YHSe2 [P21/m]
functional: vdW-DF2
hole effective mass (harmonic mean over directions): 0.715 m₀

tetragonal SmRh$_2$Ge$_2$ (100) [I4/mmm], thickness t = 4.1 Å
functional: GGA-PBEsol
work function Φ: 4.16 eV

monoclinic CaPd$_6$Sn$_6$ [C2/m], antimony atom occupying a tin lattice site (site 2 of 3), 1 out of 12
functional: GGA-PBEsol
ΔE$_{sub}$: 0.33 eV

trigonal HfSn$_2$S$_6$ [P-31m], two-dimensional structure, 3L
functional: rVV10
remark: doubtful: the cells may differ in a second way, such as a distortion that only some of them made, so their differences needn't come from the stated change
calculated energy gap: 0.60 eV

orthorhombic zinc telluride [Pmmn], gallium atom occupying a zinc lattice site (site 1 of 2), 1 out of 12
functional: GGA-PBEsol
calculated widest gap in the density of states around E$_F$: 0.663 eV
calculated energy separation between the highest filled and lowest empty states: 0.000 eV
measured: undoped ZnTe (F-43m): band gap 2.3 eV (300 K)

tetragonal YFe$_2$GeP (100) [I4mm], thickness t = 7.7 Å
functional: GGA-PBEsol
density of states within about 0.2 eV of the Fermi energy: 0.860 states/eV per atom
spin polarization around the Fermi energy: -33.41 %
maximum local spin moment: 1.637 Bohr magnetons

monoclinic Hf$_6$FeNi [C2/m]
functional: HSE06 hybrid DFT
density of states within about 0.4 eV of the Fermi energy: 0.761 states/eV per atom

In2Ga2P3As [Amm2], Ti substituting for In, 1 in 8
functional: r2SCAN meta-GGA
ΔE$_{sub}$: -0.17 eV

ZrAg$_4$, (110)-oriented film, thickness ≈ 14 Å, indexed as {210} in the underlying cubic cell, Zn substituted for the outermost Ag
functional: GGA-PBEsol
mean nearest-neighbour distance: 2.811 Å
thickness d from the bottommost to the topmost atom: 12.56 Å
shortest interatomic distance between a substituted site and the remainder of the film: 2.741 Å

monoclinic NiPt [C2/m], neutral platinum vacancy (next to 8 Ni and 4 Pt), Ni-rich limit, 32-atom supercell
functional: r2SCAN+rVV10
remark: doubtful: it includes the strain energy of another functional's geometry
formation energy: 1.84 eV

triclinic K$_5$SrNa$_2$Ag$_4$As$_4$ [P1], close dopant pair
functional: vdW-DF-C09
maximum local spin moment: 0.000 Bohr magnetons

WReSe4 [Pmmn], sheet, 1 layer
functional: mTASK
calculated energy gap: 0.00 eV